Formula; Space group; System; Functional; Remark; Result
tetragonal Bi2O2Te; I4/mmm; (100)-oriented surface; PET-MAD, on structures that it relaxed and DFT didn't; on (100), O next to Bi, H to Te; "E_a(H2O(g) dissociative adsorption, MLIP//MLIP) 0.52 eV; ΔE‡(H2O* dissociation, MLIP//MLIP) 1.30 eV; transition-state energy for H2O dissociation (MLIP energies and geometries) 0.518 eV; co-adsorption energy of neighbouring H2O fragments from a machine-learning interatomic potential at its own optimised geometries 0.42 eV"
rhombohedral Mn3WO6; R-3; (01-12)-oriented surface; PET-MAD, on structures that it relaxed and DFT didn't; on (01−12), with the saddle 1.30 eV below the gas; E_a(H2O(g) dissociative adsorption, MLIP//MLIP) 0.00 eV
orthorhombic VAlB; Cmcm; (010)-oriented surface; PET-MAD, on structures that it relaxed and DFT didn't; on (010), next to Al; "E_a(H2O(g) dissociative adsorption, MLIP//MLIP) 0.06 eV; ΔE‡(H2O* dissociation, MLIP//MLIP) 0.66 eV; transition-state energy for H2O dissociation (MLIP energies and geometries) 0.06 eV; co-adsorption energy of neighbouring H2O fragments from a machine-learning interatomic potential at its own optimised geometries -1.16 eV"